{"compound": "bixbyite In2O3", "system": "Te-on-O substitution (Te_O), q = +2", "method": "r2SCAN", "remark": "such values missed their lab check, which had only other elements", "initial-state In 3d core-level shift ΔE_B with respect to the perfect crystal for the atom at 2.6 Å from the defect centre [eV]": 1.36, "initial-state In 3d core-level binding-energy shift relative to the perfect crystal (single atom 2.8 Å from the defect center, lower value of the 2 inequivalent sites at that distance) [eV]": 0.94, "In 3d BE(defective) − BE(pristine), initial state only, single atom, higher-valued of 2 kinds of site at 2.8 Å from the defect centre [eV]": 1.00, "initial-state In 3d core-level binding-energy shift relative to the perfect crystal (single atom 3.3 Å from the defect center, lower value of the 2 inequivalent sites at that distance) [eV]": 0.79, "In 3d BE(defective) − BE(pristine), initial state only, single atom, higher-valued of 2 kinds of site at 3.3 Å from the defect centre [eV]": 1.16, "initial-state In 3d core-level shift ΔE_B with respect to the perfect crystal for the atom at 3.5 Å from the defect centre [eV]": 0.69}